First-principles data

Task: estimate the PBEsol ΔSCF on r2SCAN+rVV10 geometries result for a surface O atom (bonded to H and Ga, and to Hf of the adsorbate; 0.8 Å above the adsorbate-free surface's top heavy atom) beside the adsorbed product of the step O-H* + HfCl4 → O-HfCl3* + HCl on amorphous InGaZnO4 with 6.9 OH per nm² (coverage 0.86 per nm²) (remark: its lab check passed, but had no case like this; one small patch, and a learned potential made the glass; the surface is metastable, as it has a lower form; the product may have lower forms).
Answer: core-level O 1s binding energy (from the vacuum level of the adsorbate-free surface, calibrated to one measured line) 537.74 eV and core-level O 1s binding-energy shift (relative to the substrate's own line) 3.09 eV

Task: estimate the r2SCAN ΔSCF on r2SCAN+rVV10 geometries result for an O atom (bonded to C, and to Hf of the surface; accepting an H bond from O) of intact adsorbed acetylacetone (enol) on clean monoclinic HfO2(001) slab (surface coverage 0.95 nm⁻²) (remark: its lab check passed, but had no case like this; the surface is metastable, as it has a lower form; at best metastable, as a reacted form is lower; a bond of the surface opens).
Answer: core-level O 1s binding energy (from the vacuum level of the adsorbate-free surface, calibrated to one measured line) 537.41 eV, core-level O 1s binding-energy shift (relative to the substrate's own line) 1.36 eV, initial-state part of the O 1s shift (relative to the substrate's own line) 0.67 eV and final-state (screening) part of the O 1s shift (relative to the substrate's own line) 0.69 eV

Task: estimate the HSE06 ΔSCF on r2SCAN+rVV10 geometries result for a surface O atom (bonded to H and Si, and to Hf of the adsorbate; level with the adsorbate-free surface's top heavy atom) beside the adsorbed product of the step O-HfCl2(OH)* + H2O → O-HfCl(OH)2* + HCl (earlier: HfCl4 binds at O-H and loses Cl as HCl, then H2O replaces the grafted group's Cl with OH, releasing HCl) on hydroxylated α-cristobalite SiO2(101) (single silanols, 4.9 OH/nm²) (surface coverage 0.61 nm⁻²) (remark: its lab check passed, but had no case like this; the product may have lower forms).
Answer: core-level O 1s binding energy (from the vacuum level of the adsorbate-free surface, calibrated to one measured line) 539.69 eV and core-level O 1s binding-energy shift (relative to the substrate's own line) 1.74 eV

Task: estimate the HSE06 ΔSCF on r2SCAN+rVV10 geometries result for a surface O atom (bonded to H and Al, and to Al of the adsorbate; 0.1 Å below the adsorbate-free surface's top heavy atom) beside intact adsorbed AlMe3 on amorphous Al2O3 with a surface OH density of 7.2 nm⁻² (surface coverage 0.90 nm⁻²) (remark: its lab check passed, but had no case like this; one small patch, and a learned potential made the glass; the surface is metastable, as it has a lower form; at best metastable, as a reacted form is lower; a bond of the surface opens).
Answer: core-level O 1s binding energy (from the vacuum level of the adsorbate-free surface, calibrated to one measured line) 537.57 eV and core-level O 1s binding-energy shift (relative to the substrate's own line) 1.58 eV